DFT results

With harmonic transition-state theory on optB88-vdW//rev-vdW-DF2, we obtain for MoI₄* → MoI₃* + I* on Mo(110) already carrying 10.7 × 10¹⁴ Si adatoms/cm² (periodic surface cell of 1.12 square nanometres) (remark: the same calculation in rev-vdW-DF2 missed its lab check on clean surfaces' barriers; an adsorbed state may be short-lived; may be too fast, as any rise to the separated fragments isn't counted) a 200 °C forward rate constant, log10(k/s⁻¹) of 11.9, a 300 °C forward rate constant, log10(k/s⁻¹) of 12.0 and a 400 °C forward rate constant, log10(k/s⁻¹) of 12.1.
Calculations on the decomposition of surface-bound CH₃CH₂CH₂CH to surface-bound CH₃CH₂CH₂C and hydrogen adatom on Pt(111) with harmonic transition-state theory on r²SCAN+rVV10//rev-vdW-DF2 (remark: the same calculation in rev-vdW-DF2 missed its lab check on barriers) yield a 200 °C forward rate constant, log10(k/s⁻¹) of 12.2, a 300 °C forward rate constant, log10(k/s⁻¹) of 12.2, a 400 °C forward rate constant, log10(k/s⁻¹) of 12.3 and a log10 of the reverse rate constant in s⁻¹ at 300 °C, per site at unit coverages of 3.0.
Calculations on the reaction hfac* → CHC(CF3)O* + CF3CO* on Rh(100) (hfac: hexafluoroacetylacetonate) with harmonic transition-state theory on optB88-vdW//rev-vdW-DF2 (remark: the same calculation in rev-vdW-DF2 missed its lab check on barriers) yield a 200 °C forward rate constant, log10(k/s⁻¹) of 6.7, a 300 °C forward rate constant, log10(k/s⁻¹) of 7.9, a 400 °C forward rate constant, log10(k/s⁻¹) of 8.7 and a log10 of the reverse rate constant in s⁻¹ at 300 °C, per site at unit coverages of 3.0.
Calculations on the reaction Ru(acac)2(CO)₂* → Ru(acac)(CO)₂* + acac* on Ru(0001) precovered with 15.7 Zn per nm² (1.59 nm² cell, acac: acetylacetonate) with harmonic transition-state theory on optB88-vdW//rev-vdW-DF2 (remark: the same calculation in rev-vdW-DF2 missed its lab check on clean surfaces' barriers; DFT didn't follow the whole path; may be too fast, as any rise to the separated fragments isn't counted) yield a 200 °C forward rate constant, log10(k/s⁻¹) of 3.0, a 300 °C forward rate constant, log10(k/s⁻¹) of 4.7, a 400 °C forward rate constant, log10(k/s⁻¹) of 5.9 and a log10 of the reactive uptake coefficient per gas-surface collision at T = 300 °C of -8.3.
Calculations on RuAl(110), Al/Ru-terminated: cyclo[CH₂CH₂CH₂CH₂CH₂CH₂]* → cyclo[CH₂CH₂CH₂CH₂CH₂CH]* + H* with harmonic transition-state theory on optB88-vdW//rev-vdW-DF2 (remark: the same calculation in rev-vdW-DF2 missed its lab check on barriers) yield a 200 °C forward rate constant, log10(k/s⁻¹) of 5.5, a 300 °C forward rate constant, log10(k/s⁻¹) of 6.8, a 400 °C forward rate constant, log10(k/s⁻¹) of 7.7, a log10 of the reverse rate constant in s⁻¹ at 300 °C, per site at unit coverages of 8.9 and a log10 of the reactive uptake coefficient per gas-surface collision at T = 300 °C of -1.7.
With harmonic transition-state theory on RPBE//rev-vdW-DF2, we obtain for Ta(CH₃O)₄* + CH₃O* formation from Ta(CH₃O)₅* on the (101̄1) plane of ε-TaN with a terminating N layer a 200 °C forward rate constant, log10(k/s⁻¹) of 10.1, a 300 °C forward rate constant, log10(k/s⁻¹) of 10.6, a 400 °C forward rate constant, log10(k/s⁻¹) of 10.9, a log10 of the reverse rate constant in s⁻¹ at 300 °C, per site at unit coverages of 0.5 and a log10 of the reactive uptake coefficient per gas-surface collision at T = 300 °C of 0.0.
With harmonic transition-state theory on r²SCAN+rVV10//rev-vdW-DF2, we obtain for the decomposition of chemisorbed or physisorbed HfBr₂ to surface-bound HfBr and Br on Hf/N-terminated HfN(100) (remark: the same calculation in rev-vdW-DF2 missed its lab check on barriers) a 200 °C forward rate constant, log10(k/s⁻¹) of 1.3, a 300 °C forward rate constant, log10(k/s⁻¹) of 3.3, a 400 °C forward rate constant, log10(k/s⁻¹) of 4.7 and a log10 of the reverse rate constant in s⁻¹ at 300 °C, per site at unit coverages of 9.0.
Calculations on *HCOOH → *HCOO + *H on PF₃*-precovered Ir(111), 2.9 PF₃* nm⁻² (periodic surface cell of 1.03 square nanometres) with harmonic transition-state theory on r²SCAN+rVV10//rev-vdW-DF2 (remark: the same calculation in rev-vdW-DF2 missed its lab check on clean surfaces' barriers) yield a 200 °C forward rate constant, log10(k/s⁻¹) of 10.0, a 300 °C forward rate constant, log10(k/s⁻¹) of 10.5, a 400 °C forward rate constant, log10(k/s⁻¹) of 10.9 and a log10 of the reverse rate constant in s⁻¹ at 300 °C, per site at unit coverages of 4.1.
Calculations on the elementary step Co(CO)₃(NO)* → Co(CO)₂(NO)* + CO* over the Si termination of CoSi₂(111) in the presence of preadsorbed cobalt (5.4 atoms/nm²) (periodic surface cell of 1.12 square nanometres) with harmonic transition-state theory on r²SCAN+rVV10//rev-vdW-DF2 (remark: the same calculation in rev-vdW-DF2 missed its lab check on clean surfaces' barriers; may include the slab's own magnetism; an adsorbed state may be short-lived; it may split as it lands; no saddle was found on the path; may be too fast, as any rise to the separated fragments isn't counted) yield a 200 °C forward rate constant, log10(k/s⁻¹) of 13.0, a 300 °C forward rate constant, log10(k/s⁻¹) of 13.1 and a 400 °C forward rate constant, log10(k/s⁻¹) of 13.1.
With harmonic transition-state theory on r²SCAN+rVV10//rev-vdW-DF2, we obtain for the decomposition of chemisorbed or physisorbed SiI₃OCH(CH₃)₂ to surface-bound SiI₂OCH(CH₃)₂ and I on Si/Ti-terminated Ti₅Si₃(0001) (remark: the same calculation in rev-vdW-DF2 missed its lab check on barriers; run without spin, with rev-vdW-DF2's change with spin added; the program warned about an electronic state; an adsorbate has partly split; it probably has a faster way to split) a 200 °C forward rate constant, log10(k/s⁻¹) of 11.4, a 300 °C forward rate constant, log10(k/s⁻¹) of 11.6 and a 400 °C forward rate constant, log10(k/s⁻¹) of 11.7.
With harmonic transition-state theory on optB88-vdW//rev-vdW-DF2, we obtain for acetylacetonate ligand loss from Al(C₂H₅)(acac)* on Al-terminated Ni₂Al₃(101̄1), leaving Al(C₂H₅)* and acac* on the surface (acac: acetylacetonate) (remark: the same calculation in rev-vdW-DF2 missed its lab check on barriers) a 200 °C forward rate constant, log10(k/s⁻¹) of -0.6, a 300 °C forward rate constant, log10(k/s⁻¹) of 1.8, a 400 °C forward rate constant, log10(k/s⁻¹) of 3.5 and a log10 of the reverse rate constant in s⁻¹ at 300 °C, per site at unit coverages of 3.6.
Calculations on the reaction Al(CH3CH(CH2)CH3)3* → Al(CH3CH(CH2)CH3)2* + CH3CH(CH2)CH3* on Al/Ni-terminated NiAl(110) precovered with 1.8 PF3 per nm² (1.64 nm² cell) with harmonic transition-state theory on RPBE//rev-vdW-DF2 (remark: an adsorbed state may be short-lived; the saddle has no imaginary mode on a rigid slab; may be too fast, as any rise to the separated fragments isn't counted; the reactant is unbound in this method, so this means little) yield a 200 °C forward rate constant, log10(k/s⁻¹) of 7.2, a 300 °C forward rate constant, log10(k/s⁻¹) of 8.1 and a 400 °C forward rate constant, log10(k/s⁻¹) of 8.7.
Calculations on the reaction Ti(N(CH3)2)Cl2* → Ti(N(CH3)2)Cl* + Cl* on Si-terminated C49-TiSi2(021) (axes a < c < b) with harmonic transition-state theory on r²SCAN+rVV10//rev-vdW-DF2 (remark: the same calculation in rev-vdW-DF2 missed its lab check on barriers) yield a 200 °C forward rate constant, log10(k/s⁻¹) of 10.7, a 300 °C forward rate constant, log10(k/s⁻¹) of 10.9, a 400 °C forward rate constant, log10(k/s⁻¹) of 11.1 and a log10 of the reverse rate constant in s⁻¹ at 300 °C, per site at unit coverages of 5.8.
With harmonic transition-state theory on rev-vdW-DF2, we obtain for the reaction SiH₃Cl* → SiH₂Cl* + H* on Ni/Si-terminated NiSi(111) precovered with 1.9 (Cp) per nm² (periodic surface cell of 1.54 square nanometres) (remark: this method missed its lab check on clean surfaces' barriers; an adsorbed state may be short-lived; the surface itself rearranges) a 200 °C forward rate constant, log10(k/s⁻¹) of 9.9, a 300 °C forward rate constant, log10(k/s⁻¹) of 10.3 and a 400 °C forward rate constant, log10(k/s⁻¹) of 10.6.
Calculations on the reaction Al(CH3CH(CH2)CH3)2F* → Al(CH3CH(CH2)CH3)F* + CH3CH(CH2)CH3* on Al-terminated D023-ZrAl3(110) with harmonic transition-state theory on optB88-vdW//rev-vdW-DF2 (remark: the same calculation in rev-vdW-DF2 missed its lab check on barriers) yield a 200 °C forward rate constant, log10(k/s⁻¹) of 12.3, a 300 °C forward rate constant, log10(k/s⁻¹) of 12.3, a 400 °C forward rate constant, log10(k/s⁻¹) of 12.3, a log10 of the reverse rate constant in s⁻¹ at 300 °C, per site at unit coverages of 10.3 and a log10 of the reactive uptake coefficient per gas-surface collision at T = 300 °C of 0.0.
Calculations on the reaction hfac* → CF3CCHC(CF3)O* + O* on Al/Cu-terminated θ-CuAl2(101) (hfac: hexafluoroacetylacetonate) with harmonic transition-state theory on r²SCAN+rVV10//rev-vdW-DF2 (remark: the same calculation in rev-vdW-DF2 missed its lab check on barriers; the surface itself rearranges; further bonds break past the saddle) yield a 200 °C forward rate constant, log10(k/s⁻¹) of 8.0, a 300 °C forward rate constant, log10(k/s⁻¹) of 8.9 and a 400 °C forward rate constant, log10(k/s⁻¹) of 9.5.